Simulation summary

Ba4SrFeOs2O12 (P4), element: Sr | HSE06, harmonic | per-axis RMS thermal displacement of Sr atoms at 298 K from HSE06: 0.071 Å